First-principles data

zinc-blende GaP [F-43m, no. 216], Cu substitutional on Ga, charge 0, spin 1, about C3v symmetry, nucleus: P with 4 Ga at 2.36 to 2.38 Å, 5.92 Å from the atom with the most spin, mean of 6 alike
functional: HSE06
remark: sensitive to the k-mesh; the isotropic part lacks core polarization
smallest-magnitude principal value of the ³¹P hyperfine tensor: 3.14 MHz
³¹P hyperfine parameter A<sub>yy</sub> (principal value of intermediate magnitude): 3.60 MHz
largest-magnitude principal value of the ³¹P hyperfine tensor: 27.6 MHz

zinc-blende InP [F-43m, no. 216], Se–vacancy complex (Se<sub>P</sub>–V<sub>In</sub>), charge -1, spin 1/2, about Cs symmetry, nucleus: P with 4 In at 2.56 to 2.58 Å, 4.06 Å from the atom with the most spin, mean of 2 alike
functional: HSE06
remark: the isotropic part lacks core polarization
smallest-magnitude principal value of the ³¹P hyperfine tensor: 17.0 MHz
³¹P hyperfine parameter A<sub>yy</sub> (principal value of intermediate magnitude): 17.7 MHz
largest-magnitude principal value of the ³¹P hyperfine tensor: 64.4 MHz

HfSiO<sub>4</sub> [I4<sub>1</sub>/amd, no. 141], P–Y complex (P<sub>Si</sub>–Y<sub>Hf</sub>), charge +1, spin 1/2, about Cs symmetry, nucleus: P with 4 O at 1.53 to 1.54 Å, part of the defect, 5.28 Å from the atom with the most spin
functional: HSE06
remark: the isotropic part lacks core polarization
smallest-magnitude principal value of the ³¹P hyperfine tensor: -0.17 MHz
³¹P hyperfine parameter A<sub>yy</sub> (principal value of intermediate magnitude): -0.18 MHz
largest-magnitude principal value of the ³¹P hyperfine tensor: 0.30 MHz